DFT results

Cl2 Cs2 F4 Ti1(010) (C2/m), 3.4 Å thick layer; GGA-PBEsol; conduction band minimum below the vacuum level: 3.44 eV
Ag1 Al1 Cu2 (Pmmn); r²SCAN; V/N: 13.6 A^3/atom
F6 Fe1 Mn1 Sn1 (C2); GGA-PBEsol (remark: doubtful: the cell and its end members may not have kept one structure); enthalpy of mixing ΔH$_{mix}$ from the P$\bar{3}$1m end members Mn$_2$SnF$_6$ and Fe$_2$SnF$_6$: 30.45 meV/atom
In1 Pt5 (C2/m); r²SCAN; DOS within ~0.2 eV of E$_F$: 0.871 states/eV per atom
Mo1 Ni6 Pt1 (Fmmm); PBEsol+DMFT; highest long-lived on-site d-electron moment in the paramagnetic (PM) phase: 0.168 μ_B; max. instantaneous d moment: 1.799 μ_B; quasiparticle mass renormalization: 1.572
LaYNi4Sn2 (P-6m2), (11-20) surface, 8.7 Å film; r²SCAN; E$_{vac}$ − E$_F$: 3.84 eV
Ta2NbWC3 (R3m), neutral Ta-on-W antisite, 28-atom cell; r²SCAN; mean outward displacement of first-shell atoms from the defect site: 0.022 angstrom; maximum host-atom displacement: 0.024 angstrom
Cr2 Ga1 K1 O8 (C2/m), neutral oxygen-site vacancy (site 1 of 3), supercell of 36 atoms; GGA-PBEsol; total spin moment per cell: 2 μ_B
Pb4 S3 Se1(001) (P2$_1$/m), 11.9 Å thick layer; DFT-LDA; theoretical energy band gap: 1.13 eV
S3 Te1 W2, selenium-for-sulfur substitution (site 2 of 3) in a sheet, Se doping level: 8.33%; HSE (remark: doubtful); ionization energy: 6.24 eV
Bi3 In12 Sn1 (P4/mmm), neutral indium-site vacancy (site 5 of 5), supercell of 32 atoms; GGA-PBEsol (remark: doubtful); DOS within ~0.4 eV of E$_F$: 0.445 states/eV per atom
Hf1 Mn2 O8 W1 (Cmmm), sulfur-for-oxygen substitution (next to 2 Mn and 1 W), 1 in every 16 substituted; SCAN+rVV10 (remark: not the ground state); total spin moment per cell: 16 μ_B; maximum atom-resolved spin moment: 3.680 μ_B
As2 Bi4 S3 (P$\bar{3}$m1), neutral arsenic antisite on the sulfur site (6-fold site), relative to the pure elements, supercell of 36 atoms; DFT-LDA (remark: doubtful: it includes the strain energy of another functional's geometry); energy of formation: 1.52 eV
CrTi3C2N2 (P4mm), P substituting for C (next to 1 Cr and 5 Ti), 1 in 8; PBEsol+DMFT; highest long-lived on-site d-electron moment in the paramagnetic (PM) phase: 2.402 μ_B; max. instantaneous d moment: 2.810 μ_B
ZnAs2 (P43212), (001) surface, 9.7 Å film; HISS (remark: doubtful: it includes the strain energy of another functional's geometry); specific surface energy: 0.43 J/m²
Bi2SSeI2 (Pm), sheet, 2 layers; r2SCAN+rVV10 (remark: doubtful); ionization energy: 6.21 eV